Calculated properties

When Mn incorporated on the Si sublattice in 4H-silicon carbide (on the 2a site with 4 C neighbours at a mean 1.88 Å) is calculated with HSE06 hybrid DFT (remark: this method missed its lab check), the highest stable charge state is 1 e and the minimum stable charge state is -2 e.